{"formula": "Sr3O2(PO4)", "sg": "#36", "xc": "r2SCAN", "44 component of the elastic stiffness tensor in Voigt notation [GPa]": 38.1, "55 component of the elastic stiffness tensor in Voigt notation [GPa]": 40.4, "66 component of the elastic stiffness tensor in Voigt notation [GPa]": 15.8}
{"formula": "CaSe", "sg": "#194", "experiment": "CaSe (Fm-3m): cohesive energy 185 kcal/mol, or 4.01 eV per atom (six-coordinate structure), density 3.8 g/cm³", "xc": "r2SCAN+rVV10", "energy above the convex hull [meV atom⁻¹]": 79, "energy of cohesion [eV/atom]": 4.72, "theoretical density [g cm⁻³]": 3.78}
{"formula": "Bi4MnTe7", "sg": "#12", "xc": "r2SCAN+rVV10", "shortest Mn–Te distance [Å]": 2.79, "shortest Bi–Te distance [Å]": 2.95}
{"formula": "Ba2Sn2Sb2P", "sg": "#12", "case": "Mössbauer hyperfine parameters of 121Sb", "xc": "r2SCAN+rVV10", "Sb isomer shift δ (vs. InSb) [mm/s]": -0.39, "electric quadrupole interaction parameter eQV_zz for antimony [mm/s]": 9.88, "principal component of the electric field gradient at the antimony site [×10²¹ V/m²]": -22.5, "asymmetry parameter of the electric field gradient at Sb": 0.27}
{"formula": "C20H24N2O6", "sg": "P-1", "xc": "r2SCAN with spin–orbit coupling", "spin splitting of the valence band [meV]": 0.00, "valence-band linear Rashba/Dresselhaus spin-splitting coefficient [eV Å]": 0.00, "energy separation of the spin-split conduction bands [meV]": 0.00, "SOC-induced spin-splitting parameter α (conduction band) [eV Å]": 0.00}
{"formula": "Mg3WRh4", "sg": "I4/mmm", "xc": "r2SCAN", "W 5d projected DOS at the Fermi level (states/eV per W atom)": 0.46, "Rh 4d projected DOS at the Fermi level (states/eV per Rh atom)": 0.25}
{"formula": "K2Sc2ZrTe6", "sg": "#12", "xc": "HSE06", "calculated minimum vertical gap between the valence and conduction bands [eV]": 1.52, "calculated E_gap with SO coupling [eV]": 0.66, "calculated Eg^dir (with SOC) [eV]": 1.17}
{"formula": "V3CrAl", "sg": "C2/m", "xc": "r2SCAN", "resistivity × MFP, worst axis [×10⁻¹⁶ Ω m²]": 41.0}
{"formula": "Rb2K2IrO4", "sg": "#12", "xc": "r2SCAN", "energy above the convex hull [meV atom⁻¹]": 7, "energy of cohesion [eV/atom]": 3.77, "theoretical density [g cm⁻³]": 4.59, "ΔEf with SOC [eV/atom]": -1.367}
{"formula": "TaCo9Al2", "sg": "#123", "xc": "r2SCAN", "calculated band gap Eg [eV]": 0.00}
{"formula": "Sc4SiTe3", "sg": "I4/mmm", "xc": "r2SCAN", "unscreened free-carrier plasma energy ħω_p [eV]": 3.55, "minimum unscreened ħω_p over polarizations [eV]": 2.24, "position of the lowest plasmon resonance [eV]": 16.43, "solar absorptance of an opaque sample [%]": 60, "luminous transmittance T_lum for a 10 nm thin film [%]": 41, "spectral width of the indefinite-permittivity range [eV]": 0.00}
{"formula": "Cu2ScGaO4", "sg": "#164", "xc": "r2SCAN", "Sc quadrupolar coupling constant CQ (absolute value) [MHz]": 12.2, "Sc NQR frequency ν_NQR (highest line) [MHz]": 2.61, "principal component of the electric field gradient at the gallium site [×10²¹ V/m²]": 4.41, "asymmetry parameter of the electric field gradient at Ga": 0.00, "Ga quadrupolar coupling constant CQ (absolute value) [MHz]": 18.2, "Ga NQR frequency ν_NQR (highest line) [MHz]": 9.12}